With transition-state theory on optB88-vdW//r²SCAN+rVV10, we obtain for butylphosphonic acid adsorbed on bare C54-phase TiSi<sub>2</sub>(001) (1.57 nm² of surface per supercell) (remark: not checked against measurements; the slab has a lower form) an Arrhenius E<sub>a</sub> for molecular desorption at 250 °C of 2.35 eV, a log10 of the rate constant for non-dissociative desorption in s⁻¹ at 150 °C of -7.8, a log10 of the rate constant for non-dissociative desorption in s⁻¹ at 250 °C of -2.4, a log10 of the rate constant for non-dissociative desorption in s⁻¹ at 350 °C of 1.2 and a log10 of the rate constant for non-dissociative desorption in s⁻¹ at 450 °C of 3.8. Calculations on HfCl4 adsorbed on a full inhibitor layer of butanethiol (bound by BuSH → C4H9S* + H*; 4.4 per nm²), less one molecule per cell, on bare Pnma-NiSi(010) (b < a, c) (1.13 nm² of surface per supercell) with transition-state theory on rev-vdW-DF2//r²SCAN+rVV10 (remark: not checked against measurements; the reference layer relaxed to a lower form; the slab has a lower form; with estimated vibrations) yield an Arrhenius E<sub>a</sub> for molecular desorption at 250 °C of 1.08 eV, a log10 of the rate constant for non-dissociative desorption in s⁻¹ at 150 °C of 5.1, a log10 of the rate constant for non-dissociative desorption in s⁻¹ at 250 °C of 7.6 and a log10 of the rate constant for non-dissociative desorption in s⁻¹ at 350 °C of 9.3. Calculations on MoCl5 adsorbed on a full inhibitor layer of butylamine (bound by BuNH2 → C4H11N*; 1.7 per nm²) on amorphous Si<sub>3</sub>N<sub>4</sub> with 4.3×10¹⁴ cm⁻² NH<sub>2</sub> and 4.3×10¹⁴ cm⁻² NH (1.16 nm² of surface per supercell) with transition-state theory on optB88-vdW//r²SCAN+rVV10 (remark: not checked against measurements; one patch of a glass that a learned potential made; the slab has a lower form; with estimated vibrations) yield an Arrhenius E<sub>a</sub> for molecular desorption at 400 °C of 2.27 eV, a log10 of the rate constant for non-dissociative desorption in s⁻¹ at 250 °C of -2.8, a log10 of the rate constant for non-dissociative desorption in s⁻¹ at 400 °C of 2.1 and a log10 of the rate constant for non-dissociative desorption in s⁻¹ at 550 °C of 5.2. Calculations on MoCl5 adsorbed on a full inhibitor layer of hexanethiol (bound by HexSH → C6H13S* + ½ H2; 5.6 per nm²) on pristine TiN(100) (1.78 nm² of surface per supercell) with transition-state theory on rev-vdW-DF2//r²SCAN+rVV10 (remark: not checked against measurements; the adsorbed precursor is ionized, so this holds only at about one per cell; with estimated vibrations) yield an Arrhenius E<sub>a</sub> for molecular desorption at 400 °C of 0.54 eV, a log10 of the rate constant for non-dissociative desorption in s⁻¹ at 250 °C of 11.7 and a log10 of the rate constant for non-dissociative desorption in s⁻¹ at 400 °C of 12.8. Calculations on HfCl4 adsorbed on a full inhibitor layer of hexanethiol (bound by HexSH → C6H13S* + ½ H2; 6.1 per nm²), less one molecule per cell, on clean Cu(111) surface (1.48 nm² of surface per supercell) with transition-state theory on r²SCAN+rVV10 (remark: not checked against measurements; with estimated vibrations) yield an Arrhenius E<sub>a</sub> for molecular desorption at 250 °C of 0.38 eV, a log10 of the prefactor of molecular desorption in s⁻¹ at 250 °C of 16.5, a log10 of the rate constant for non-dissociative desorption in s⁻¹ at 150 °C of 12.0 and a log10 of the rate constant for non-dissociative desorption in s⁻¹ at 250 °C of 12.9. Calculations on phenylphosphonic acid adsorbed on clean Ru(0001) surface (1.01 nm² of surface per supercell) with transition-state theory on optB88-vdW//r²SCAN+rVV10 (remark: not checked against measurements) yield an Arrhenius E<sub>a</sub> for molecular desorption at 250 °C of 3.08 eV, a log10 of the rate constant for non-dissociative desorption in s⁻¹ at 150 °C of -17.2, a log10 of the rate constant for non-dissociative desorption in s⁻¹ at 250 °C of -10.2, a log10 of the rate constant for non-dissociative desorption in s⁻¹ at 350 °C of -5.4 and a log10 of the rate constant for non-dissociative desorption in s⁻¹ at 450 °C of -2.0. With transition-state theory on optB88-vdW//r²SCAN+rVV10, we obtain for Mo(CO)6 adsorbed on a full inhibitor layer of 1,2,4-triazole (bound by triazole → C2H3N3*; 2.7 per nm²), less one molecule per cell, on clean W(110) surface (1.48 nm² of surface per supercell) (remark: not checked against measurements; with estimated vibrations) an Arrhenius E<sub>a</sub> for molecular desorption at 250 °C of 4.34 eV, a log10 of the rate constant for non-dissociative desorption in s⁻¹ at 150 °C of -32.2, a log10 of the rate constant for non-dissociative desorption in s⁻¹ at 250 °C of -22.3 and a log10 of the rate constant for non-dissociative desorption in s⁻¹ at 350 °C of -15.6. With transition-state theory on HSE06-D3(BJ)//r²SCAN+rVV10, we obtain for MoO2Cl2 adsorbed on a full inhibitor layer of pinacolborane (bound by HBpin + H* → BC6H12O2* + H2; 2.8 per nm²), less one molecule per cell, on amorphous SiO<sub>2</sub> surface with an OH density of 4.1 nm⁻² (1.45 nm² of surface per supercell) (remark: not checked against measurements; one patch of a glass that a learned potential made; the slab has a lower form; with estimated vibrations) an Arrhenius E<sub>a</sub> for molecular desorption at 400 °C of 0.62 eV, a log10 of the rate constant for non-dissociative desorption in s⁻¹ at 250 °C of 10.4, a log10 of the rate constant for non-dissociative desorption in s⁻¹ at 400 °C of 11.8 and a log10 of the rate constant for non-dissociative desorption in s⁻¹ at 550 °C of 12.6. With transition-state theory on optB88-vdW//r²SCAN+rVV10, we obtain for HfCl4 adsorbed on a full inhibitor layer of 3-hexyne (bound by hexyne + H* → C6H11*; 2.5 per nm²), less one molecule per cell, on amorphous HfO<sub>2</sub> surface with an OH density of 6.7 nm⁻² (1.19 nm² of surface per supercell) (remark: not checked against measurements; one patch of a glass that a learned potential made; with estimated vibrations) an Arrhenius E<sub>a</sub> for molecular desorption at 250 °C of 1.74 eV, a log10 of the rate constant for non-dissociative desorption in s⁻¹ at 150 °C of -3.1, a log10 of the rate constant for non-dissociative desorption in s⁻¹ at 250 °C of 0.9 and a log10 of the rate constant for non-dissociative desorption in s⁻¹ at 350 °C of 3.6. With transition-state theory on r²SCAN+rVV10, we obtain for MoCl5 adsorbed on a full inhibitor layer of trimethoxy(propyl)silane (bound by Si(nPr)(OMe)3 + H* → SiC5H13O2* + CH4O; 2.0 per nm²), less one molecule per cell, on amorphous TiO<sub>2</sub> surface with an OH density of 4.1 nm⁻² (1.46 nm² of surface per supercell) (remark: not checked against measurements; one patch of a glass that a learned potential made; with estimated vibrations) an Arrhenius E<sub>a</sub> for molecular desorption at 400 °C of 1.44 eV, a log10 of the prefactor of molecular desorption in s⁻¹ at 400 °C of 17.8, a log10 of the rate constant for non-dissociative desorption in s⁻¹ at 250 °C of 3.9, a log10 of the rate constant for non-dissociative desorption in s⁻¹ at 400 °C of 7.0 and a log10 of the rate constant for non-dissociative desorption in s⁻¹ at 550 °C of 9.0. With transition-state theory on HSE06-D3(BJ)//r²SCAN+rVV10, we obtain for MoO2Cl2 adsorbed on a full inhibitor layer of aniline (bound by aniline + OH* → C6H6N* + H2O; 4.3 per nm²) on amorphous InGaZnO<sub>4</sub> surface with an OH density of 6.9 nm⁻² (1.16 nm² of surface per supercell) (remark: not checked against measurements; one patch of a glass that a learned potential made; the slab has a lower form; with estimated vibrations) an Arrhenius E<sub>a</sub> for molecular desorption at 400 °C of 0.58 eV, a log10 of the rate constant for non-dissociative desorption in s⁻¹ at 250 °C of 10.8, a log10 of the rate constant for non-dissociative desorption in s⁻¹ at 400 °C of 12.1 and a log10 of the rate constant for non-dissociative desorption in s⁻¹ at 550 °C of 12.8. Calculations on MoOF4 adsorbed on disordered RuO<sub>2</sub>/Ru(0001) with 3.8 OH nm⁻², a stand-in for ruthenium's native oxide (1.57 nm² of surface per supercell) with transition-state theory on r²SCAN+rVV10 (remark: not checked against measurements; a structure isn't fully relaxed; one patch of a glass that a learned potential made; the reference surface relaxed to a lower form) yield an Arrhenius E<sub>a</sub> for molecular desorption at 250 °C of 2.08 eV, a log10 of the prefactor of molecular desorption in s⁻¹ at 250 °C of 17.8, a log10 of the rate constant for non-dissociative desorption in s⁻¹ at 150 °C of -7.1, a log10 of the rate constant for non-dissociative desorption in s⁻¹ at 250 °C of -2.3, a log10 of the rate constant for non-dissociative desorption in s⁻¹ at 350 °C of 0.9 and a log10 of the rate constant for non-dissociative desorption in s⁻¹ at 450 °C of 3.2. With transition-state theory on rev-vdW-DF2//r²SCAN+rVV10, we obtain for MoCl5 adsorbed on a full inhibitor layer of acetylacetone (enol) (bound by Hacac → C5H7O2* + ½ H2; 3.3 per nm²), less one molecule per cell, on clean Mo(110) surface (1.54 nm² of surface per supercell) (remark: not checked against measurements; with estimated vibrations) an Arrhenius E<sub>a</sub> for molecular desorption at 400 °C of 2.78 eV, a log10 of the rate constant for non-dissociative desorption in s⁻¹ at 250 °C of -8.8, a log10 of the rate constant for non-dissociative desorption in s⁻¹ at 400 °C of -2.8 and a log10 of the rate constant for non-dissociative desorption in s⁻¹ at 550 °C of 1.0. With transition-state theory on optB88-vdW//r²SCAN+rVV10, we obtain for H2 adsorbed on Si(100)-(2×1), with one H on each dimer atom, carrying the product of Si-H* + RuCpEt(CO)2 → Si-RuEt(CO)2* + CpH (1.18 nm² of surface per supercell) (remark: not checked against measurements; includes a rearrangement of the surface) an Arrhenius E<sub>a</sub> for molecular desorption at 250 °C of 0.62 eV, a log10 of the rate constant for non-dissociative desorption in s⁻¹ at 150 °C of 8.0, a log10 of the rate constant for non-dissociative desorption in s⁻¹ at 250 °C of 9.4, a log10 of the rate constant for non-dissociative desorption in s⁻¹ at 350 °C of 10.3 and a log10 of the rate constant for non-dissociative desorption in s⁻¹ at 450 °C of 11.0. Calculations on H2 adsorbed on noncrystalline Al<sub>2</sub>O<sub>3</sub> having OH at an areal density of 7.2 per nm², plus the surface species produced by O-H* + Ru(PhEt)(Et-chd) → O-Ru(PhEt)(Et-chd·H)* (1.11 nm² of surface per supercell) with transition-state theory on r²SCAN+rVV10 (remark: not checked against measurements; one patch of a glass that a learned potential made; the slab has a lower form) yield an Arrhenius E<sub>a</sub> for molecular desorption at 250 °C of 0.02 eV, a log10 of the prefactor of molecular desorption in s⁻¹ at 250 °C of 12.8, a log10 of the rate constant for non-dissociative desorption in s⁻¹ at 150 °C of 12.6, a log10 of the rate constant for non-dissociative desorption in s⁻¹ at 250 °C of 12.7, a log10 of the rate constant for non-dissociative desorption in s⁻¹ at 350 °C of 12.7 and a log10 of the rate constant for non-dissociative desorption in s⁻¹ at 450 °C of 12.7. With transition-state theory on ωB97M-V//r²SCAN+rVV10, we obtain for H2O adsorbed on a full inhibitor layer of (dimethylamino)trimethylsilane (bound by SiMe3(NMe2) + H* → SiC3H9* + C2H7N; 3.0 per nm²) on hydroxylated ZrO<sub>2</sub>(-111) in the monoclinic phase, with 4.5 bridging OH/nm² (1.33 nm² of surface per supercell) (remark: r2SCAN+rVV10 missed its lab check on layers' densities and losses) an Arrhenius E<sub>a</sub> for molecular desorption at 250 °C of 0.82 eV, a log10 of the rate constant for non-dissociative desorption in s⁻¹ at 150 °C of 6.8, a log10 of the rate constant for non-dissociative desorption in s⁻¹ at 250 °C of 8.7, a log10 of the rate constant for non-dissociative desorption in s⁻¹ at 350 °C of 9.9 and a log10 of the rate constant for non-dissociative desorption in s⁻¹ at 450 °C of 10.8. With transition-state theory on HSE06-D3(BJ)//r²SCAN+rVV10, we obtain for tetrakis(tert-butoxo)hafnium adsorbed on Cu2O(100) with 5.6 bridging OH per nm² (a model of copper's native oxide) (1.43 nm² cell) (remark: not checked against measurements; crowded by its periodic images; includes a rearrangement of the surface) an Arrhenius E<sub>a</sub> for molecular desorption at 250 °C of 1.40 eV, a log10 of the rate constant for non-dissociative desorption in s⁻¹ at 150 °C of 6.4, a log10 of the rate constant for non-dissociative desorption in s⁻¹ at 250 °C of 9.7 and a log10 of the rate constant for non-dissociative desorption in s⁻¹ at 350 °C of 11.8. With transition-state theory on HSE06-D3(BJ)//r²SCAN+rVV10, we obtain for HfCl4 adsorbed on a full inhibitor layer of trimethoxy(propyl)silane (bound by Si(nPr)(OMe)3 + H* → SiC5H13O2* + CH4O; 1.6 per nm²) on amorphous Ta<sub>2</sub>O<sub>5</sub> surface with an OH density of 4.7 nm⁻² (1.27 nm² of surface per supercell) (remark: not checked against measurements; one patch of a glass that a learned potential made; the slab has a lower form; with estimated vibrations) an Arrhenius E<sub>a</sub> for molecular desorption at 250 °C of 1.65 eV, a log10 of the rate constant for non-dissociative desorption in s⁻¹ at 150 °C of -2.5, a log10 of the rate constant for non-dissociative desorption in s⁻¹ at 250 °C of 1.2 and a log10 of the rate constant for non-dissociative desorption in s⁻¹ at 350 °C of 3.8.